First-principles data

SiO2 layer on Si(001) (model no. 3), Si dangling bond (backed by three Si, a model of the Pb1 centre) with added H near the interface, 1.1 Å from interface 1 on the Si side
functional: r²SCAN
remark: one site in one model; a lower structure may be missing; the same calculation in HSE06 missed its lab check
binding energy (positive if bound) relative to interstitial H 8.3 Å into the Si (Fermi level at the VBM of Si): 2.06 eV
binding energy (positive if bound) relative to interstitial H 8.3 Å into the Si (Fermi level at mid-gap of Si): 2.43 eV
binding energy (positive if bound) relative to interstitial H 8.3 Å into the Si (Fermi level at the CBM of Si): 2.38 eV